Simulation summary

Within rev-vdW-DF2, the dissociation of adsorbed SiI2OH into adsorbed SiI2 and OH on the Si-terminated Mo5Si3(110) surface is found to have a d(O–Si) at the transition state for the bond being cleaved of 2.39 Å, a magnitude of the imaginary vibrational wavenumber at the saddle point, slab kept rigid of 164 1/cm, a net charge on the adsorbate at the saddle point (Bader partitioning) of -0.77 e and a zero-point vibrational energy correction to the forward reaction barrier of -0.03 eV.
The removal of one surface atom as SiH4(g) on initially clean, unterminated 4H-SiC(11-20) after adsorbing 22.4 nm⁻² of H (1.07 nm² cell) was studied in HSE06//r2SCAN+rVV10 (remark: not checked against measurements; a rebuilt layer, which a real surface needn't reach; an upper bound), where its removal energy at the easiest site found, with any ligands taken from the surface equals 3.84 eV.
Within r2SCAN+rVV10, the band of the skeletal bend at CH bonded to two C and Ru (mixed with the antisymmetric Ru-C stretch of CH bonded to two C and Ru; skeletal bend at C bonded to two C, Ir and Ru; the lower in wavenumber of 2 such; 4 modes per cell) at the reacting site after the step RuCp2 → C10H9Ru* + H* (RuCp2 dissociates at a C-H bond of a ring) on O/Ir(111) at θ = 1/4 ML, fcc hollow sites, (2×2) (1.0 nm² cell) (remark: such values missed their lab check in r2SCAN+rVV10; the product may have lower forms) is found to have a harmonic freq. (intensity-weighted avg.) of 588 1/cm and a harmonic wavenumber ν̃ of the deuterated analogue (D instead of H) of 530 1/cm.
the third transition state in the aqueous cleavage of the In-O bond of [In(OH)3-OSi(OH)3]⁻ (a cluster model of a silicate of In) by HF (3 further explicit waters, etchant at 1 mol/L, a path on which the metal first binds the new group; at this point: In-O breaks) was studied in B3LYP-D4/C-PCM, where its In-O bond distance (bond to the leaving group) equals 2.664 Å and its magnitude of the unstable-mode frequency equals 67 1/cm.
Within RPBE//r2SCAN+rVV10, the reaction Sr* + 2 F* + TMEDA(g) → Sr vacancy + SrF2(TMEDA)(g) (TMEDA = tetramethylethylenediamine) at a top Sr atom (originally bonded to 7 F) on SrF2(111) surface (1.29 nm² cell) (remark: not checked against measurements) is found to have an overall reaction energy per removed atom of 4.11 eV.
Nb(Zr)–O(i) in monoclinic ZrO2 [P2_1/c, no. 14] (charge 0, spin 1/2, about C1 symmetry, nucleus: O with 3 Zr at 2.06 to 2.12 Å, 4.41 Å from the atom with the most spin) was studied in DFT-HSE06 (remark: this charge is never the stable one), where its a_iso(¹⁷O) equals -5.39 MHz, its ¹⁷O anisotropic HFCC A_aniso (A∥ = A_iso + 2A_aniso) equals -3.04 MHz, its ¹⁷O quadrupole coupling constant equals -0.84 MHz, its quadrupolar asymmetry parameter η_Q equals 0.73, its atomic spin population (Voronoi partitioning) equals 0.017 electrons and its N_s↑ − N_s↓ in the atom's PAW sphere equals 0.001 electrons.
Within LDA + Kubo-Greenwood on PBEsol geometries, randomly distributed Ag_Ni substitutional defects in NiSi [Pnma, no. 62] (12.0 per 100 lattice sites, or 24% of the Ni sites, atoms at rest, averaged over directions) (remark: the extrapolation to zero broadening is over 20% unsure) is found to have a residual resistivity ρ_0 of 20.2 μΩ·cm and a ratio of residual resistivity ρ_0 to defect content of 1.7 μΩ cm per % of sites.
A W(Ge) center in Ge-I (at the measured lattice, charge 0, spin 1, about Td symmetry, nucleus: Ge with 3 Ge at 2.45 Å and 1 W at 2.48 Å, 2.48 Å from the atom with the most spin, mean of 4 alike) was studied in DFT-HSE06 (remark: the isotropic part lacks core polarization), where its ⁷³Ge Fermi contact hyperfine interaction equals 16.4 MHz and its ⁷³Ge anisotropic hf coupling A_aniso (A∥ = A_iso + 2A_aniso) equals 0.75 MHz.
Within LC-ωPBE-D3(BJ)/SMD//B3LYP-D4, the solution-phase process H2O + [Si(OH)3(SiH2BH3)]⁻ → Si(OH)4 + [SiH3(BH3)]⁻ (solvent: water) (undissociated molecules at 1 mol/L in pure water, no explicit solvent) (remark: checked against only a few measurements) is found to have a reaction free energy at 25 °C of -113.5 kJ/mol.
Within PBEsol ΔSCF on HSE06 geometries, a Zn atom (bonded to 4 O at 1.89 to 2.02 Å; 2.6 Å from the defect's centre; 5.6 Å into the amorphous InGa3Zn2O8 from the interface) at an O vacancy (charge +2; 6.5 Å into the amorphous InGa3Zn2O8 from the interface) in a stack of amorphous Al2O3 on amorphous InGa3Zn2O8 (remark: atoms' shifts narrowly missed their lab check; one small model of the interface; includes a wider rearrangement of the stack; atoms move off their sites) is found to have a Zn 2p binding energy shift relative to the average inside the defect-free amorphous InGa3Zn2O8 of 1.01 eV, an initial-state part of ΔE_B(Zn 2p) w.r.t. the mean E_B of interior sites in amorphous InGa3Zn2O8 with the defect absent of 1.08 eV and a core-hole relaxation contribution to the Zn 2p chemical shift vs. the defect-free a-InGa3Zn2O8 interior average of -0.07 eV.
Within DD-PBE0 on HSE06 geometries, a Pd(Si) center in beta-Si3N4 (charge -2, spin 1, about Cs symmetry, nucleus: N with 2 Si at 1.62 to 1.64 Å and 1 Pd at 2.03 Å, 2.03 Å from the atom with the most spin, mean of 2 alike) is found to have an isotropic hyperfine parameter A_iso of ¹⁴N of 4.46 MHz, a ¹⁴N anisotropic hyperfine constant b (A∥ = a + 2b) of 1.60 MHz, an e²Qq/h (¹⁴N) of -1.35 MHz and an atomic spin population (Voronoi partitioning) of 0.098 electrons.
Within r2SCAN+rVV10//rev-vdW-DF2, the reaction SiH3Br* → SiH3* + Br* on Mo(110) (remark: the same calculation in rev-vdW-DF2 missed its lab check; the path may rise further; it probably has a faster way to split; only an estimate, as no saddle converged) is found to have an energy barrier for the surface reaction from the adsorbed initial state of 0.16 eV and an apparent activation energy relative to the gas-phase reactant of -2.71 eV.